Simulation summary

ordered Hf0.5Zr0.5ZnGa2 (I4/mmm), (110) plane strained biaxially by +1%, remaining dimensions unchanged by r2SCAN → mean distance to the nearest neighbour 2.852 Å, shortest distance from Hf to its first shell of neighbours 2.852 Å, longest distance from Hf to its first shell of neighbours 2.880 Å
Co6In2SnSb (P-6m2) by PBEsol+DMFT → largest lasting moment of a d shell in the paramagnet 0.931 μB, largest instantaneous moment of a d shell 1.614 μB, mass enhancement of the quasiparticles 2.441